DFT results

PBEsol predicts that Al2GaLuO6 (R3) has a volume of 10 Å³/atom.